Computed values

With DFT (PBE), we obtain for a neutral Si interstitial in Co2Ni3Si10 (space group C2/m) (45-atom cell, from the pure elements) a formation energy E_f of 3.72 eV. Calculations on a neutral Vac_Al center in Al2PAs (space group P-4m2) (32-atom cell, μ_i = μ_i(pure element)) with DFT (PBEsol) yield a formation energy E_f of 4.57 eV. Calculations on a neutral K-on-Rb antisite in RbKSn2O3 (space group R-3m) (under +1% of biaxial strain in the (0001) plane (on the ordered crystal's own axes), 28-atom cell, from the pure elements) with PBE+D3(BJ) yield a formation energy E_f of -0.10 eV. Calculations on a neutral Vac_Nb center in NbMoSe4 (space group Cm) (36-atom cell, μ_i = μ_i(pure element)) with MACE-MPA-0 (machine-learned potential) (remark: doubtful: it includes the strain energy of another functional's geometry) yield a formation energy E_f of 3.89 eV. With DFT (PBEsol), we obtain for a neutral Vac_Al center in Cu2ScAlO4 (space group P2/m) (32-atom cell, μ_i = μ_i(pure element)) a formation energy E_f of 8.44 eV. Calculations on a neutral Vac_Sn center (next to 3 Si and 1 Sn) in Sn3Si5 (space group Cmm2) (32-atom simulation cell, Si-rich chemical potentials) with r2SCAN meta-GGA yield a formation energy E_f of 2.56 eV. Calculations on a neutral Cu_i center in wurtzite ZnSe (space group P63mc) (36-atom simulation cell, Se-rich chemical potentials) with SevenNet-0 (machine-learned potential) yield a formation energy E_f of 1.19 eV. Calculations on a neutral Vac_O center in MgNiO2 (space group R-3m) (28-atom cell, μ_i = μ_i(pure element)) with DFT (PBE) yield a formation energy E_f of 3.92 eV.